We ran SevenNet-l3i5 (machine-learned potential) on the (110) surface of Mo6C5 in C2/m (4.4 Å film) and found that its surface energy σ is 1.76 J/m².

We ran GGA-PBEsol on the (100) surface of BaNiS2 in P4/nmm (10.8 Å film) and found that its surface energy σ is 0.71 J/m².

When the β1-ZnNi(110) surface in P4/mmm (9.4 Å thick layer) is calculated with r²SCAN, the surface energy σ is 1.86 J/m².

When the γ-yttrium pyrosilicate(010) surface in P21/c (10.8 Å thick layer) is calculated with rev-vdW-DF2 (remark: doubtful: it includes the strain energy of another functional's geometry), the surface energy σ is 1.23 J/m².

When the (100) surface of WGeSi in I4mm (6.5 Å film) is calculated with SevenNet-l3i5 (machine-learned potential), the surface energy σ is 2.11 J/m².

When the (100) surface of Sr2HfZrO6 in I4/m (11.6 Å film) is calculated with SevenNet-l3i5 (machine-learned potential), the surface energy σ is 1.08 J/m².

When the (100) face of Zr2Si (dizirconium silicide) in I4/mcm (13.1 Å thick layer) is calculated with MACE-MPA-0 (machine-learned potential), the surface energy σ is 2.21 J/m².

When the (100) face of TlGaSe2 (thallium gallium diselenide) in I4/mcm (3.9 Å thick layer) is calculated with GGA-PBEsol (remark: doubtful: it includes the strain energy of another functional's geometry), the surface energy σ is 0.31 J/m².

We ran DFT-LDA on the (001) surface of B20 NiSi in P213 (11.2 Å film) (remark: doubtful: it includes the strain energy of another functional's geometry) and found that its surface energy σ is 1.14 J/m².

We ran GGA-PBE on the MoSi2C3(010) surface in Imm2 (14.5 Å thick layer) and found that its surface energy σ is 1.50 J/m².

When the Ga3PAs2(010) surface in Imm2 (6.0 Å thick layer) is calculated with DFT-LDA (remark: doubtful: it includes the strain energy of another functional's geometry), the surface energy σ is 0.86 J/m².

We ran GGA-PBE on the SnPbTe3(11-20) surface in R3m (4.3 Å thick layer) and found that its surface energy σ is 0.17 J/m².

When the β-potassium bismuth sulfide(11-20) surface (6.1 Å thick layer) is calculated with SevenNet-l3i5+D3(BJ) (machine-learned potential), the surface energy σ is 0.67 J/m².

When the B19 IrW(100) surface (11.1 Å thick layer) is calculated with PET-OMAD-S (machine-learned potential), the surface energy σ is 2.84 J/m².

We ran MACE-MPA-0 (machine-learned potential) on the BiSnSr2P2(110) surface in P4mm (6.3 Å thick layer) and found that its surface energy σ is 0.35 J/m².

We ran GGA-PBE on the Sc5N4P(001) surface in I4/m (9.5 Å thick layer) and found that its surface energy σ is 0.61 J/m².

We ran PET-OMAD-S (machine-learned potential) on the IrPt(11-20) surface in R-3m (9.6 Å thick layer) and found that its surface energy σ is 2.62 J/m².

We ran RPBE on the (010) surface of HfTiSi4 in Amm2 (7.2 Å film) (remark: doubtful: it includes the strain energy of another functional's geometry) and found that its surface energy σ is 1.73 J/m².

When the (001) face of Na2S (sodium sulphide) in Pnma (16.6 Å thick layer) is calculated with GGA-PBEsol, the surface energy σ is 0.41 J/m².

When the CdMgSTe(11-20) surface in R3m (4.3 Å thick layer) is calculated with DFT-LDA, the surface energy σ is 0.41 J/m².

When the KSb(010) surface in P21/c (17.7 Å thick layer) is calculated with PBE+D3 (remark: doubtful: it includes the strain energy of another functional's geometry), the surface energy σ is 0.44 J/m².

We ran EAM (force field) on the L12 Pd3Au(111) surface (9.1 Å thick layer) and found that its surface energy σ is 1.36 J/m².

When the W2Ti(11-20) surface in P-3m1 (11.1 Å thick layer) is calculated with GGA-PBE (remark: doubtful: it includes the strain energy of another functional's geometry), the surface energy σ is 2.68 J/m².

When the AgPS3(110) surface in C2/m (11.3 Å thick layer) is calculated with GGA-PBE, the surface energy σ is 0.05 J/m².

We ran SevenNet-0 (machine-learned potential) on the (101) surface of MoCo in P4/mmm (12.8 Å film) and found that its surface energy σ is 2.35 J/m².

We ran DFT-LDA on the (010) surface of GeSiN2O in Cc (11.3 Å film) (remark: doubtful: it includes the strain energy of another functional's geometry) and found that its surface energy σ is 2.07 J/m².

When the MoTiN2(10-10) surface in P-3m1 (9.8 Å thick layer) is calculated with revPBE (remark: doubtful: it includes the strain energy of another functional's geometry), the surface energy σ is 1.73 J/m².

We ran revPBE on the (010) surface of Ti2SiGe in P-6m2 (3.5 Å film) (remark: doubtful: it includes the strain energy of another functional's geometry) and found that its surface energy σ is 1.29 J/m².

We ran GGA-PBEsol on the NbLiS3(11-20) surface in R-3 (6.1 Å thick layer) and found that its surface energy σ is 0.37 J/m².

We ran r²SCAN on the TiHfC2(10-10) surface in R-3m (4.6 Å thick layer) (remark: doubtful: it includes the strain energy of another functional's geometry) and found that its surface energy σ is 4.33 J/m².

When the NiPtFe2(110) surface in Pmmm (6.3 Å thick layer) is calculated with DFT-LDA (remark: doubtful: it includes the strain energy of another functional's geometry), the surface energy σ is 2.71 J/m².

When the TaZrC2(10-10) surface in R-3m (4.6 Å thick layer) is calculated with GGA-PBE (remark: doubtful: it includes the strain energy of another functional's geometry), the surface energy σ is 3.83 J/m².